DFT results

DFT-PBEsol run on NbSiC2 (space group P3m1, no. 156), neutral C_{Si} defect, periodic cell with 36 atoms finished: mean radial displacement of the defect's first coordination shell (positive outward) = -0.260 Å, largest displacement magnitude among host-lattice atoms = 0.381 Å
DFT (r2SCAN) run on TaWN2 (space group Pmm2, no. 25), neutral W_{Ta} defect, periodic cell with 32 atoms finished: mean radial displacement of the defect's first coordination shell (positive outward) = 0.000 Å, largest displacement magnitude among host-lattice atoms = 0.021 Å